First-principles data

Q: What does r²SCAN+rVV10 give for amorphous N52Si48 at 2.982 g/cm³ (remark: a learned potential made the glass)?
A: The tensile modulus is 248 GPa, the mean coordination is 3.50, the mean bond distance is 1.814 Å, the energy of formation is -0.911 eV/atom and the pressure P is -1.7 GPa.

Task: estimate the r²SCAN+rVV10 result for Si₄₆C₁₈N₈H₂₈ glass (density 2.464 g/cm³) (remark: a learned potential made the glass).
Answer: tensile modulus 144 GPa, mean bond distance 2.005 Å, energy of formation -0.0208 eV/atom and pressure P 4.7 GPa

Task: estimate the r²SCAN+rVV10 result for Si₆₃N₃₇ glass (density 2.482 g/cm³) (remark: a learned potential made the glass).
Answer: tensile modulus 157 GPa, mean coordination 3.59, mean bond distance 1.998 Å, energy of formation -0.540 eV/atom and pressure P -4.0 GPa

Task: estimate the r²SCAN+rVV10 result for B₁₀C₇₅H₁₅ glass (density 2.943 g/cm³) (remark: a learned potential made the glass).
Answer: tensile modulus 607 GPa, mean coordination 3.82, mean bond distance 1.533 Å, energy of formation 0.455 eV/atom and pressure P 22 GPa

Task: estimate the r²SCAN+rVV10 result for Si₆C₆₃N₈H₂₃ glass (density 2.161 g/cm³) (remark: a learned potential made the glass).
Answer: tensile modulus 180 GPa, mean coordination 3.25, mean bond distance 1.510 Å, energy of formation 0.148 eV/atom and pressure P 2.6 GPa

Task: estimate the r²SCAN+rVV10 result for Si₅C₆₅H₃₀ glass (density 2.087 g/cm³) (remark: a learned potential made the glass).
Answer: tensile modulus 174 GPa, mean coordination 3.42, mean bond distance 1.550 Å, energy of formation 0.287 eV/atom and pressure P 5.4 GPa

Task: estimate the r²SCAN+rVV10 result for C₆₉H₃₁ glass (density 2.788 g/cm³) (remark: a learned potential made the glass).
Answer: tensile modulus 543 GPa, mean coordination 3.76, mean bond distance 1.501 Å, energy of formation 0.364 eV/atom and pressure P 32 GPa

Task: estimate the r²SCAN+rVV10 result for Si₆₄C₂₆O₁₀ glass (density 2.358 g/cm³) (remark: a learned potential made the glass).
Answer: tensile modulus 136 GPa, mean coordination 3.69, mean bond distance 2.057 Å, energy of formation -0.161 eV/atom and pressure P -5.2 GPa

Q: What does r²SCAN+rVV10 give for amorphous Si38H32N30 at 1.903 g/cm³ (remark: a learned potential made the glass)?
A: The tensile modulus is 65.2 GPa, the energy of formation is -0.531 eV/atom and the pressure P is -0.80 GPa.

Q: What does r²SCAN+rVV10 give for amorphous C91H9 at 2.375 g/cm³ (remark: a learned potential made the glass)?
A: The tensile modulus is 309 GPa, the mean coordination is 3.23, the mean bond distance is 1.462 Å, the energy of formation is 0.539 eV/atom and the pressure P is 3.7 GPa.

Task: estimate the r²SCAN+rVV10 result for Si₄₅N₅₅ glass (density 2.895 g/cm³) (remark: a learned potential made the glass).
Answer: tensile modulus 244 GPa, mean bond distance 1.784 Å, energy of formation -0.997 eV/atom and pressure P -6.6 GPa

Task: estimate the r²SCAN+rVV10 result for Si₂₈C₇₂ glass (density 2.486 g/cm³) (remark: a learned potential made the glass).
Answer: tensile modulus 209 GPa, mean coordination 3.46, mean bond distance 1.731 Å, energy of formation 0.487 eV/atom and pressure P 0.084 GPa

Task: estimate the r²SCAN+rVV10 result for C₇₉H₂₁ glass (density 2.171 g/cm³) (remark: a learned potential made the glass).
Answer: tensile modulus 248 GPa, mean coordination 3.27, mean bond distance 1.472 Å, energy of formation 0.377 eV/atom and pressure P 2.2 GPa

Q: What does r²SCAN+rVV10 give for Si₇₅H₂₅ glass (at.%, density 1.991 g/cm³) (remark: a learned potential made the glass)?
A: The tensile modulus is 76.0 GPa, the mean coordination is 3.99, the mean bond distance is 2.354 Å, the energy of formation is 0.214 eV/atom and the pressure P is -0.057 GPa.

Q: What does r²SCAN+rVV10 give for Si₁₄B₆₄O₇H₁₅ glass (density 2.290 g/cm³) (remark: a learned potential made the glass)?
A: The tensile modulus is 200 GPa, the mean coordination is 5.21, the mean bond distance is 1.834 Å, the energy of formation is -0.0257 eV/atom and the pressure P is 1.5 GPa.

Q: What does r²SCAN+rVV10 give for Si₂₃B₃₈N₃₉ glass (density 2.682 g/cm³) (remark: a learned potential made the glass)?
A: The tensile modulus is 231 GPa, the mean bond distance is 1.709 Å, the energy of formation is -0.591 eV/atom and the pressure P is 4.7 GPa.